Simulation summary

Ni5Si2Te8 in R-3m | r2SCAN meta-GGA | net magnetic moment μ: 0.00 μB/atom
rock-salt ZrSe in Fm-3m | r2SCAN meta-GGA | net magnetic moment μ: 0.00 μB/atom
LaMgB$_{8}$ in Pmmm | DFT (PBE) | net magnetic moment μ: 0.00 μB/atom
C15 LuFe$_{2}$ | r2SCAN meta-GGA | net magnetic moment μ: 1.24 μB/atom [experimental value: saturation moment per atom = 0.99 μB (C15)]
SbSF in Cmc2$_{1}$ | r2SCAN+D4 | net magnetic moment μ: 0.00 μB/atom
Pb$_{5}$S$_{2}$I$_{6}$ in C2/m | r2SCAN+rVV10 | net magnetic moment μ: 0.00 μB/atom
KVMoCl$_{6}$ in P1 | r2SCAN+U+rVV10 | net magnetic moment μ: 0.00 μB/atom
Li$_{2}$ZnSiO$_{4}$ (lithium zinc silicate) in C222$_{1}$ | r2SCAN meta-GGA | net magnetic moment μ: 0.00 μB/atom
Ca$_{2}$MnAs$_{2}$ in Ibam | r2SCAN meta-GGA | net magnetic moment μ: 0.00 μB/atom
ordered Cs$_{0.5}$Rb$_{0.5}$AuO in Immm | r2SCAN meta-GGA | net magnetic moment μ: 0.00 μB/atom
spinel cadmium ferrite in Fd$\bar{3}$m | DFT (PBE) | net magnetic moment μ: 0.00 μB/atom
CdBe$_{3}$S$_{4}$ in P$\bar{4}$3m | HSEsol | net magnetic moment μ: 0.00 μB/atom
Cu$_{3}$ZnS$_{8}$ in R$\bar{3}$ | r2SCAN+rVV10 | net magnetic moment μ: 0.00 μB/atom
RbP2N3Se in P21 | r2SCAN+rVV10 | net magnetic moment μ: 0.00 μB/atom
CsHfO₂F in P4/mmm | HSEsol | net magnetic moment μ: 0.00 μB/atom
NiGa$_{2}$Se$_{4}$ in P1 | r2SCAN meta-GGA (remark: the magnetic order is undecided) | net magnetic moment μ: 0.00 μB/atom